Computed values

We ran PET-OMAD-S (machine-learned potential) on Te replacing P (site 4 of 6) in P3Ru [P-1] (1 in 36) and found that its substitution energy is 2.34 eV.

We ran PBEsol on H substituting for O (next to 1 Hf and 2 Zr) in HfZr2TiO8 [C2/m] (1 in 24) (remark: doubtful: the cell isn't fully relaxed) and found that its substitution energy is 5.32 eV.

When HfPd2Pt [I4/mmm] is calculated with PBEsol, the V/N is 15.7 Å³ per atom.

We ran r2SCAN on the (010) face of HfO8RuW2 [Cmm2] (3.4 Å film) and found that its average nearest-neighbor distance is 1.910 Å, its slab thickness between the outermost nuclei is 2.600 Å and its min. internuclear distance is 1.869 Å.

When the (001) face of Fe2Mn5 [C2/c] (9.4 Å film) is calculated with PET-OMat-S (machine-learned potential), the specific surface energy is 2.98 J/m^2.

When HfNTi2 [Cmmm] is calculated with LDA, the electronic DOS in a window of about ±0.4 eV centered on the Fermi energy is 0.572 states/eV per atom.

We ran r2SCAN on AcNaPb2S2Se2 [Imm2] and found that its formation energy from the elements is -1.36 eV/atom.

We ran HSE06 on Si replacing Al in Al2Co [P4/mmm] (1 in 16) and found that its substitution energy is 0.29 eV.

We ran vdW-DF-C09 on the (100) face of Ga5Mn2Ti [I4/mmm] (3.8 Å film) and found that its magnetic moment is 0.75 μB per atom.

When Al2C3Ti4W [R3m] is calculated with PBEsol, the electronic DOS in a window of about ±0.4 eV centered on the Fermi energy is 0.344 states/eV per atom.

We ran HSE03 on the (11-20) face of AgAuPdSn [P3m1] (6.2 Å film) and found that its calculated band-gap energy is 0.00 eV.

When Ag3AuLa3 [Imm2] is calculated with MACE-MPA-0 (machine-learned potential), the lowest zone-center optical phonon frequency (negative if imaginary) is 28.18 cm-1.